Calculated properties

Formula; System; Functional; Remark; Result
Cl-covered Pt(111) (0.9 Cl atoms per nm² on the terrace); etch step *Pt + *Cl → PtCl(g) (the Pt is an adatom, and takes Cl from the terrace), A = 1.07 nm² per surface cell; r²SCAN+rVV10; "not checked against measurements; its electronic state is in doubt; the open-shell product is less sure"; "overall reaction energy to the desorbed products 4.17 eV; desorption energy of the product molecule 4.53 eV; energy to desorb the gaseous product from its lowest-energy adsorbed form found 4.67 eV"
clean Mo(110) surface; "reaction MoO2Cl2 → MoO2Cl2* (between the inhibitors) at a full inhibitor layer of ethanethiol (bound by EtSH → C2H5S* + ½ H2; 5.9 per nm²), slab cell with a surface area of 1.54 nm²"; rev-vdW-DF2//r²SCAN+rVV10; "not checked against measurements; the inhibitors move aside, over an unknown barrier"; reaction energy before product desorption, relative to the separated reactants -2.72 eV